Calculated properties

Re3HSe4 in P-1, element: Re by r2SCAN, with a core hole => mean Re 4f7/2 core-level binding energy from core-hole calculations 41.03 eV, maximum Re 4f7/2 BE difference between sites 0.17 eV